{"formula": "a-InGaZnO4", "case": "O atom (neighbours Zn at 2.04 Å (which has 4 O), In at 2.11 Å (4 O), In at 2.16 Å (5 O), In at 2.22 Å (6 O); 3.15 Å from the defect) at an O vacancy (charge +1; the missing O was bonded to 1 In and 2 Ga; nearest metals Ga at 2.2 Å, In at 2.3 Å, Ga at 2.9 Å, In at 2.9 Å and Zn at 3.6 Å)", "xc": "HSE06 on r²SCAN geometries", "remark": "not checked against measurements; a learned potential made the glass; this form is never the stable one in HSE06", "isotropic ¹⁷O hyperfine constant a_iso [MHz]": -45.5, "principal value of A(¹⁷O) with the smallest magnitude [MHz]": -34.7, "intermediate-magnitude principal value of the ¹⁷O hyperfine tensor [MHz]": -34.9, "largest-magnitude principal value of the ¹⁷O hyperfine tensor [MHz]": -67.0}